First-principles data

## Ba3In2Ge2 [Immm]
DFT-r2SCAN results
Bader partial charge averaged over Ba sites: 1.20 e
Bader partial charge averaged over In sites: -0.44 e
Bader partial charge averaged over Ge sites: -1.36 e

## C13H10CrO5S [P-1]
r2SCAN+rVV10 results
Bader partial charge averaged over Cr sites: 1.25 e
Bader partial charge averaged over H sites: 0.08 e
Bader partial charge averaged over C sites: 0.31 e
Bader partial charge averaged over O sites: -1.21 e
Bader partial charge averaged over S sites: 0.07 e

## K2Hg2NiBr8 [P-1]
r2SCAN+U+rVV10 results
Bader partial charge averaged over K sites: 0.86 e
Bader partial charge averaged over Hg sites: 0.71 e
Bader partial charge averaged over Ni sites: 1.00 e
Bader partial charge averaged over Br sites: -0.52 e

## NiRhCu6 [Amm2]
DFT-r2SCAN results
Bader partial charge averaged over Ni sites: -0.01 e
Bader partial charge averaged over Rh sites: -0.40 e
Bader partial charge averaged over Cu sites: 0.07 e

## Ti3FeRh4 [C2/m]
DFT-r2SCAN results
Bader partial charge averaged over Ti sites: 1.50 e
Bader partial charge averaged over Fe sites: 0.30 e
Bader partial charge averaged over Rh sites: -1.20 e

## ZrFe4Rh [F-43m]
DFT-r2SCAN results
Bader partial charge averaged over Zr sites: 1.60 e
Bader partial charge averaged over Fe sites: -0.18 e
Bader partial charge averaged over Rh sites: -0.87 e

## BaCa2Zn [I4/mmm]
DFT-r2SCAN results
Bader partial charge averaged over Ba sites: 0.82 e
Bader partial charge averaged over Ca sites: 0.37 e
Bader partial charge averaged over Zn sites: -1.56 e

## La2BiN [P4/nmm]
r2SCAN+rVV10 results
Bader partial charge averaged over La sites: 1.68 e
Bader partial charge averaged over Bi sites: -1.61 e
Bader partial charge averaged over N sites: -1.76 e

## Yb2RhOsO6 [C2/m]
DFT-r2SCAN results
Bader partial charge averaged over Yb sites: 1.95 e
Bader partial charge averaged over Rh sites: 1.28 e
Bader partial charge averaged over Os sites: 1.96 e
Bader partial charge averaged over O sites: -1.19 e

## FrNi(CO3)2 [R-3]
r2SCAN+U results
Bader partial charge averaged over Fr sites: 0.93 e
Bader partial charge averaged over Ni sites: 1.50 e
Bader partial charge averaged over C sites: 2.39 e
Bader partial charge averaged over O sites: -1.20 e

## ScNiAs2 [P4/nmm]
DFT-r2SCAN results
Bader partial charge averaged over Sc sites: 1.61 e
Bader partial charge averaged over Ni sites: -0.08 e
Bader partial charge averaged over As sites: -0.77 e

## Cr2C [Pbcn]
DFT-r2SCAN results
Bader partial charge averaged over Cr sites: 0.87 e
Bader partial charge averaged over C sites: -1.74 e

## KIn(TeO3)2 [Pnma]
DFT-r2SCAN results
Bader partial charge averaged over K sites: 0.87 e
Bader partial charge averaged over In sites: 2.06 e
Bader partial charge averaged over Te sites: 2.29 e
Bader partial charge averaged over O sites: -1.25 e

## BaSr3Te4 [Pm-3m]
r2SCAN+rVV10 results
Bader partial charge averaged over Ba sites: 1.38 e
Bader partial charge averaged over Sr sites: 1.50 e
Bader partial charge averaged over Te sites: -1.47 e

## LaMg10Zn2 [Fmmm]
DFT-r2SCAN results
Bader partial charge averaged over La sites: 1.07 e
Bader partial charge averaged over Zn sites: -2.61 e

## La3Ni2Sn2 [Immm]
DFT-r2SCAN results
Bader partial charge averaged over La sites: 1.38 e
Bader partial charge averaged over Ni sites: -0.80 e
Bader partial charge averaged over Sn sites: -1.27 e